Bi3Ba5 (P63/mcm) / r2SCAN+rVV10 / K0 27 GPa
Ir2Si3 (P63/mmc) / DFT (r2SCAN) / volume per atom 15 Å^3/atom
YTe (Cmcm) / DFT (r2SCAN) / net spin moment 0.0 μ_B/atom
YBC (Cmcm) / DFT (r2SCAN) / volume per atom 13 Å^3/atom
Fe2P-type dimanganese phosphide (P-62m) / DFT (r2SCAN) / ΔHf -0.5 eV/atom
BaAg4Cd (P-6m2), (30-31) surface / DFT (r2SCAN) / surface energy γ 0.7 J m-2
YTi2O5 (Pmn21) / r2SCAN+U with the gap of HSE06, with independent particles / film k at 365 nm 0.07 / film RI at 365 nm 2.06
GdAu3O6 (P63mc) / hybrid DFT (HSE06) / computed band gap 3.1 eV
W3TiP4 (P-6m2) / DFT (r2SCAN) / modulus of elasticity in shear 144 GPa / elastic modulus 356 GPa
Al4OsMn (P4/mmm) / DFT (r2SCAN) / K0 152 GPa
SnAlSr (P3m1) / DFT (r2SCAN) / K0 43 GPa
(100)-oriented In3SbTe3 surface (Cm) / r2SCAN+rVV10 (remark: may be polar) / surface energy γ 0.5 J m-2
sodium lutetium fluoride (P3) / hybrid DFT (HSE06) / computed band gap 9.7 eV
ZnAg3Pd4 (R-3m) / DFT (PBEsol) / calculated density 11.19 g/cm3 / decomposition energy ΔEd (compound minus competing phases) 45 meV/atom / density of states at the Fermi energy 0.43 per eV per atom
Sn8Ge3Si (P-4) / DFT (r2SCAN) / net spin moment 0.0 μ_B/atom
GaZnF5 (P-1) / DD-r2SCANH with spin-orbit coupling / offset of the lowest direct gap above the band gap computed with DD-r²SCANH 0.09 eV